formula  case  functional  remark  isotropic ¹¹⁵In hyperfine coupling [MHz]  principal ¹¹⁵In hyperfine value (smallest in size) [MHz]  principal ¹¹⁵In hyperfine value (middle in size) [MHz]  principal ¹¹⁵In hyperfine value (largest in size) [MHz]
amorphous InGaZnO4 (a-InGaZnO4)  In atom (neighbours O at 2.06, 2.07, 2.12, 2.17, 2.34 and 2.55 Å; nearest metal Ga at 2.89 Å; 3.3 Å from the defect) at interstitial H (charge 0; as H on metal; nearest metals Zn at 1.8 Å, Zn at 2.3 Å, In at 3.2 Å, Ga at 3.2 Å and In at 3.3 Å)  LAK on r2SCAN geometries  a learned potential made the glass; the structure isn't a minimum in HSE06; the isotropic part lacks core polarization; this form is never the stable one in HSE06  -17.7  -17.2  -17.8  -18.1